Computed values

Q: What does AM05 give for GeAlGaO4 [Cc] (remark: doubtful: it includes the strain energy of another functional's geometry)?
A: The mixing energy relative to GeGa$_{2}$O$_{4}$ and GeAl$_{2}$O$_{4}$ in the Ama2 structure is 5.324 meV per atom.